Computed values

hybrid DFT (HSE06) run on monoclinic HfTa3N6 (space group P2_1/m), neutral Vac_Ta center (site 1 of 3), calculated in a cell of 40 atoms finished: density of states within about 0.4 eV of the Fermi level = 0.141 states/eV per atom
DFT-PBEsol run on cubic La3CdO4 (space group Pm-3m) finished: density of states within about 0.4 eV of the Fermi level = 0.359 states/eV per atom
hybrid DFT (HSE06) run on trigonal Co2AgCu2 (space group P3m1), Li_Ag center (site 2 of 2), 25% Li doping finished: density of states within about 0.4 eV of the Fermi level = 0.309 states/eV per atom, spin polarisation near the Fermi level = -26.43 %, net spin moment of the cell = 16.02 μB, largest spin moment on one atom = 2.184 μB
DFT-PBEsol run on VFe4Al3 (space group P4/mmm), Cu substituting for Fe (14-fold site), 1 in 16 finished: density of states within about 0.4 eV of the Fermi level = 0.797 states/eV per atom, spin polarisation near the Fermi level = -36.60 %, largest spin moment on one atom = 0.673 μB
SG4 run on triclinic In2HgTe2 (space group P-1), Pb_In center (next to 2 Hg and 4 Te), 1 out of 12 finished: density of states within about 0.4 eV of the Fermi level = 0.357 states/eV per atom
DFT (LDA) run on orthorhombic Ag2PO4 (space group Fddd), As_P center, 1 out of 6 finished: density of states within about 0.4 eV of the Fermi level = 0.380 states/eV per atom
v2-sregTM run on Sn3Si8C3 (space group Cm), neutral Si vacancy (site 3 of 8), 42-atom cell finished: density of states within about 0.4 eV of the Fermi level = 0.239 states/eV per atom
DFT (r2SCAN) run on Ba2YMoO6 (space group Fm-3m), W substituting for Mo, 1 in 4 finished: density of states within about 0.4 eV of the Fermi level = 0.379 states/eV per atom